RPBE//rev-vdW-DF2 predicts that the reaction Ir(acac)3* → Ir(CH3C(O)CC(CH3)O)(acac)2* + H* on Ir(111) precovered with 3.7 CO per nm² (1.61 nm² cell, acac: acetylacetonate) (remark: any barrier to entering the layer is left out) has a transition-state energy referenced to the vapor-phase reactant of 3.50 eV.

rev-vdW-DF2 gives atomic Cl adsorbed on Si-terminated PtSi(011) (axes b < a < c) precovered with 10.1 Si per nm² (1.58 nm² cell) a shortest Cl–Si bond length between adsorbate and surface of 2.10 Å.

optB88-vdW//rev-vdW-DF2 gives atomic Ir adsorbed on Al/Ir-terminated IrAl(110) precovered with 5.9 Al(CH3) per nm² (surface cell area 1.02 nm²) (remark: the same calculation in rev-vdW-DF2 missed its lab check on clean surfaces) a ΔEf (reference: Ir(s)) of -0.39 eV and a shift in adsorption energy vs. the clean surface (positive if weaker) of -1.95 eV.

TASK predicts that a vacant oxygen site near the boundary between the Al2O3 overlayer and arsenic-terminated In0.5Ga0.5As(001) (1.3 Å into the amorphous Al2O3 from interface 2, the lower As-terminated (001) face of In0.5Ga0.5As against Al2O3, at a site bonded to 3 Al) (remark: one site in one model; shallow levels aren't counted; includes a wider rearrangement of the stack; a lower structure may be missing) has a stable charge state at the VBM of In0.5Ga0.5As of 2 e and a q (EF at In0.5Ga0.5As CBM) of 0.00 e.

optB86b-vdW on r2SCAN geometries predicts that the point defect Sn_C in ZrC (Fm-3m) (element-rich limits at μi = μi(pure element) or where a vacancy formation energy reaches zero, other compounds neglected) (remark: not checked against measurements) has a defect formation energy of dissolved Sn, Zr-rich chemical potentials, bulk Sn reference of 4.45 eV and a defect formation energy of dissolved Sn, C-rich chemical potentials, bulk Sn reference of 5.64 eV.

rev-vdW-DF2 predicts that the elementary step SiF2CH3* → CH3* + SiF2* over silicon-terminated ZrSi2(021) indexed with c < a < b (remark: this method missed its lab check) has a forward barrier Ea,fwd, referenced to the adsorbed reactant of 1.59 eV.

TASK predicts that a near-interface carbon interstitial in SiO2/4H-SiC(11-20) (0.7 Å into the amorphous SiO2 from interface 2, bonded to 1 C + 1 O at charge +2, bonded to 1 C + 1 O + 1 Si at charge -2) (remark: one site in one model; shallow levels aren't counted) has a stable charge state at the VBM of 4H-SiC of 2 e and an equilibrium charge state at EF = EC in 4H-SiC of 0.00 e.

r2SCAN-D4//ωB97X-D3(BJ) predicts that the gas-phase ion-pair formation e⁻ + Cr(CO)5(SMe2) → Cr(CO)5⁻ + Me2S⁺ + e⁻ (remark: not checked against measurements) has a 0 K thermochemical threshold energy of 7.45 eV.